Within DFT-r2SCAN, cubic NiAgScMg in F-43m, No. 216 is found to have a lowest optical phonon at the zone centre (negative if imaginary) of 95.18 cm⁻¹, an electron-phonon coupling constant λ of 0.349 and an electrons' mean free path at 300 K of 7.058 nm.
Within DFT-PBEsol, kesterite ZnCu2GeTe4 (ε_[100] = -2%, uniaxial) is found to have a lowest optical phonon at the zone centre (negative if imaginary) of 52.70 cm⁻¹.
Within DFT-r2SCAN, Hf2CSn MAX phase (sheared by +2.25% between the [1-100] and [0001] axes) is found to have a lowest optical phonon at the zone centre (negative if imaginary) of 52.02 cm⁻¹.
tetragonal ordered In0.5Ga0.125Al0.375As in P-4m2, No. 115 was studied in DFT-r2SCAN, where its lowest optical phonon at the zone centre (negative if imaginary) equals 37.78 cm⁻¹, its mean lattice thermal conductivity at 300 K equals 19.24 W/(m K), its lattice thermal conductivity across the c axis at 300 K equals 22.23 W/(m K), its lattice thermal conductivity along the c axis at 300 K equals 13.26 W/(m K) and its mean lattice thermal conductivity at 300 K with a single isotope of each element equals 19.30 W/(m K).
Within DFT-HSE06, orthorhombic InIr2Y2 in Immm, No. 71 is found to have a lowest optical phonon at the zone centre (negative if imaginary) of 81.88 cm⁻¹.
Within PET-OMat-S (machine-learned potential), tetragonal WRb2OCl5 in I4mm, No. 107 (+1.5% strain along [001], no Poisson relaxation) is found to have a lowest optical phonon at the zone centre (negative if imaginary) of -33.47 cm⁻¹.
Within PET-OMat-S (machine-learned potential), triclinic Sc2MgSe2Te2 in P1, No. 1 is found to have a lowest optical phonon at the zone centre (negative if imaginary) of 47.47 cm⁻¹.
orthorhombic BaSi2 in Pnma (-0.8% biaxial strain in the (010) plane) was studied in DFT-r2SCAN, where its lowest optical phonon at the zone centre (negative if imaginary) equals 54.21 cm⁻¹.
MoPd2Au2 in P-3m1 was studied in DFT-r2SCAN, where its lowest optical phonon at the zone centre (negative if imaginary) equals 27.92 cm⁻¹.
trigonal SrGe2Te3 in P-3m1, No. 164 was studied in DFT-PBEsol, where its lowest optical phonon at the zone centre (negative if imaginary) equals 21.34 cm⁻¹.
Within DFT-PBEsol, orthorhombic Sc3SeS2 in Immm, No. 71 is found to have a lowest optical phonon at the zone centre (negative if imaginary) of 78.88 cm⁻¹.
Within DFT-PBEsol, V3Ru2Ir in C2/m (on the lattice of V3Co2Ir) is found to have a lowest optical phonon at the zone centre (negative if imaginary) of 107.3 cm⁻¹.
Within PET-OMat-S (machine-learned potential), NbOsBi in F-43m is found to have a lowest optical phonon at the zone centre (negative if imaginary) of 152.1 cm⁻¹, a mean lattice thermal conductivity at 300 K of 12.23 W/(m K) and a mean lattice thermal conductivity at 300 K with a single isotope of each element of 12.27 W/(m K).
Within DFT-HSE06, SrMnRhP2 in I-4m2 is found to have a lowest optical phonon at the zone centre (negative if imaginary) of 104.8 cm⁻¹.
Within DFT-r2SCAN, tetragonal Pd3YP in I4mm, No. 107 is found to have a lowest optical phonon at the zone centre (negative if imaginary) of 104.9 cm⁻¹.
Within rVV10, VSn2Se4Te2 in C2/m (remark: not the ground state) is found to have a lowest optical phonon at the zone centre (negative if imaginary) of -64.81 cm⁻¹.
Ga3Al2PAs4 in R3m (-0.8% uniaxial strain along [11-20]) was studied in DFT-PBEsol, where its lowest optical phonon at the zone centre (negative if imaginary) equals 45.09 cm⁻¹.
Within DFT-r2SCAN, MgTiCuZn in F-43m is found to have a lowest optical phonon at the zone centre (negative if imaginary) of 127.2 cm⁻¹.
Within PET-OMat-S (machine-learned potential), hexagonal Mn3Ge in P63/mmc (-1.2% biaxial strain in the (11-20) plane) is found to have a lowest optical phonon at the zone centre (negative if imaginary) of 111.8 cm⁻¹.
Within DFT (LDA), NaAg3HfSe4 in P-43m is found to have a lowest optical phonon at the zone centre (negative if imaginary) of 38.61 cm⁻¹, a mean electronic relative permittivity of 6.139, a long-wavelength refractive index (mean over directions) of 2.478 and a birefringence (extraordinary less ordinary index) of 0.000.
Within HISS, tetragonal AuY2LiO2Te2 in P-4m2, No. 115 (+2.4% strain along [100], no Poisson relaxation) is found to have a lowest optical phonon at the zone centre (negative if imaginary) of 29.24 cm⁻¹.
trigonal ordered InP0.5As0.5 in P3m1, No. 156 was studied in DFT-PBEsol, where its lowest optical phonon at the zone centre (negative if imaginary) equals 43.74 cm⁻¹, its mean lattice thermal conductivity at 300 K equals 30.18 W/(m K), its lattice thermal conductivity across the c axis at 300 K equals 29.83 W/(m K), its lattice thermal conductivity along the c axis at 300 K equals 30.86 W/(m K) and its mean lattice thermal conductivity at 300 K with a single isotope of each element equals 30.27 W/(m K).
monoclinic NaK2H2F in Cm, No. 8 (+1.2% equibiaxial strain in (001)) was studied in DFT-PBEsol, where its lowest optical phonon at the zone centre (negative if imaginary) equals -57.70 cm⁻¹, its mean electronic relative permittivity equals 2.629 and its long-wavelength refractive index (mean over directions) equals 1.621.
Within DFT (LDA), tetragonal SnHgCuAgTe4 in I-4, No. 82 is found to have a lowest optical phonon at the zone centre (negative if imaginary) of 31.14 cm⁻¹.
Within DFT-r2SCAN, cubic InCu2Ta in Fm-3m, No. 225 is found to have a lowest optical phonon at the zone centre (negative if imaginary) of 140.1 cm⁻¹.
monoclinic ordered Zr0.5Ti0.5Te2 in P2/m, No. 10 (+2.4% equibiaxial strain in (100)) was studied in r2SCAN+D3(BJ), where its lowest optical phonon at the zone centre (negative if imaginary) equals 74.53 cm⁻¹.
tetragonal InLa2CaS in P4/mmm, No. 123 was studied in DFT-PBEsol, where its lowest optical phonon at the zone centre (negative if imaginary) equals 44.39 cm⁻¹.
Within PET-OMAD-S (machine-learned potential), hexagonal NiHf6Ge2 in P-62m, No. 189 is found to have a lowest optical phonon at the zone centre (negative if imaginary) of 92.25 cm⁻¹.
rhombohedral PbBrI in R-3m, No. 166 was studied in HSE06+D3, where its lowest optical phonon at the zone centre (negative if imaginary) equals 12.59 cm⁻¹.
tetragonal ScNaGeO4 in I-4, No. 82 was studied in DFT-r2SCAN, where its lowest optical phonon at the zone centre (negative if imaginary) equals 150.0 cm⁻¹, its mean electronic relative permittivity equals 2.737, its long-wavelength refractive index (mean over directions) equals 1.655 and its birefringence (extraordinary less ordinary index) equals 0.080.
orthorhombic GaCuSSe in I212121, No. 24 was studied in DFT-PBEsol, where its lowest optical phonon at the zone centre (negative if imaginary) equals 65.81 cm⁻¹, its mean lattice thermal conductivity at 300 K equals 8.609 W/(m K) and its mean lattice thermal conductivity at 300 K with a single isotope of each element equals 8.710 W/(m K).
Within DFT-PBEsol, PbSnSe2 in P4/mmm is found to have a lowest optical phonon at the zone centre (negative if imaginary) of -36.67 cm⁻¹.